Computed values

Compound; Symmetry; System; Functional; Remark; Result
BaGa2Se4; I422, tetragonal; -; r2SCAN+rVV10 and r2SCAN; -; "largest shear thickness coupling k2 0.3 %; largest clamped film e31f 0.13 C/m²; largest harvesting figure 0.24 GPa"
BaMo3Se3; P63/m, hexagonal; -; DFT-r2SCAN; -; "rms displacement along one axis at 298 K (Ba) 0.109 Å; rms displacement along one axis at 298 K (Mo) 0.069 Å; rms displacement along one axis at 298 K (Se) 0.089 Å"
CaMgO6Si2 diopside; -; holes; HSE06 with spin–orbit coupling; -; "Seebeck coefficient at 300 K (doping 1e+18 per cm³) 706 μV/K; Seebeck coefficient at 300 K (doping 1e+19 per cm³) 508 μV/K; Seebeck coefficient at 300 K (doping 1e+20 per cm³) 312 μV/K; Seebeck coefficient at 300 K (doping 1e+21 per cm³) 134 μV/K"
Hf2Se3S; P-3m1; electrons; HSE06 with spin–orbit coupling; -; "Seebeck coefficient at 300 K (doping 1e+18 per cm³) -510 μV/K; Seebeck coefficient at 300 K (doping 1e+19 per cm³) -316 μV/K; Seebeck coefficient at 300 K (doping 1e+20 per cm³) -149 μV/K; Seebeck coefficient at 300 K (doping 1e+21 per cm³) -61 μV/K"
Bi2NiMnO6; P21/c; -; DFT-HSE06; -; "electronic permittivity 7.32; refractive index 2.71; birefringence 0.087; reflectance below the gap 0.212; electronic polarisability 18.8 Å³ per formula unit"
S8V5; C2/m, monoclinic; -; r2SCAN+U and PBEsol+U; -; "electronic permittivity 18.2; ionic permittivity 3.67; refractive index 4.27; birefringence 1.025; reflectance below the gap 0.385; electronic polarisability 47.2 Å³ per formula unit"
BeCdSe2; Cm, monoclinic; for T = 600 K; DFT-r2SCAN; -; "lattice thermal conductivity 3.0 W/(m K); isotopically pure lattice thermal conductivity 3.0 W/(m K); lattice thermal conductivity in 100 nm grains 1.9 W/(m K); lattice thermal diffusivity 1.6 mm²/s; isochoric heat capacity 1.80 MJ/(m³ K); heat capacity weighted anharmonic linewidth percent of frequency 2.8"
AgC2N3; P3121, trigonal; -; r2SCAN and r2SCAN+rVV10; -; static dielectric constant 7.8
As2Cl9Cs3; P-3m1, trigonal; -; r2SCAN+rVV10; -; "rms displacement along one axis at 298 K (Cs) 0.164 Å; rms displacement along one axis at 298 K (As) 0.128 Å; rms displacement along one axis at 298 K (Cl) 0.160 Å"
ordered MgTe0.5S0.5; I-42d, tetragonal; -; r2SCAN+rVV10; -; "rms displacement along one axis at 298 K (Mg) 0.125 Å; rms displacement along one axis at 298 K (Te) 0.119 Å; rms displacement along one axis at 298 K (S) 0.112 Å"
ordered ZnSe0.5S0.5; P-4m2, tetragonal; -; DFT-r2SCAN; -; "thermal expansion at 300 K (a) 7.8 ppm/K; thermal expansion at 300 K (b) 7.8 ppm/K; thermal expansion at 300 K (c) 7.4 ppm/K"
beta-B4BaO7; -; -; DFT-r2SCAN; -; "highest phonon frequency 1348 cm-1; highest longitudinal phonon frequency at gamma 1348 cm-1; mean phonon frequency 627 cm-1; Debye temperature of the mean phonon frequency 1203 K; widest phonon gap 0 cm-1; zero point energy 116.6 meV/atom"
CuLaOSe; P4/nmm, tetragonal; -; r2SCAN with spin–orbit coupling; -; undoped conductivity over relaxation time (900 K) 9.6e-05 ×10¹⁸ per Ω m s
PtRuSb2Zr2; I-42d, tetragonal; holes; r2SCAN with spin–orbit coupling; The undoped crystal's own electrons and holes change the coefficient by 10 μV/K or more up to 10¹⁸ per cm³ at 900 K, and the second set's often at heavier doping and lower temperature too. Those values hang on the gap, and on giving electrons and holes the same relaxation time. HSE06 gives these bands a gap of 1.59 eV; "highest power factor over relaxation time (300 K) 26 ×10¹⁰ W/(m K² s); highest power factor over relaxation time (600 K) 60 ×10¹⁰ W/(m K² s); highest power factor over relaxation time (900 K) 80 ×10¹⁰ W/(m K² s)"
BaF10Se2; C2/c, monoclinic; -; r2SCAN+rVV10; -; "highest phonon frequency 662 cm-1; highest longitudinal phonon frequency at gamma 662 cm-1; mean phonon frequency 275 cm-1; Debye temperature of the mean phonon frequency 527 K; widest phonon gap 26 cm-1; zero point energy 51.1 meV/atom"
CuHfSe3Tl; Cmcm, orthorhombic; holes; HSE06 with spin–orbit coupling; -; "highest power factor over relaxation time (300 K) 7.5 ×10¹⁰ W/(m K² s); highest power factor over relaxation time (600 K) 15 ×10¹⁰ W/(m K² s); highest power factor over relaxation time (900 K) 23 ×10¹⁰ W/(m K² s)"